Calculated properties

DFT-r2SCAN gives interstitial He in ZrO2 in Pnma an Eb of one added He atom of -0.40 eV, a volume occupied by a single inserted He atom of 1.8 Å3 and a change in the cell's net magnetic moment due to a single helium interstitial of 0.00 μ_B.
RPBE predicts that a (10-10) slab of YNi₄Ge in P6₂22 has a RPBE E_ads(N₂, molecular) of -1.13 eV.
DFT-r2SCAN gives ordered Sc₀.₂₅Ga₀.₇₅N in Pmn2₁ a mean atomic volume of 12.1 Å3/atom.
DFT-r2SCAN gives Ni8AgBe3Si4 in Pm-3m a K0 of 209 GPa.